DFT results

With DD-r2SCAN, we obtain for interstitial H next to interstitial N in monoclinic HfO2 [P21/c] (net spin 0 μB at charge +2 and 1 μB at charge +1, in a metastable form at charge +1) (remark: one charge is never the lowest (negative U)) an ε(2+/+) − Ev of 5.53 eV and an Ec − ε(2+/+) of 1.05 eV.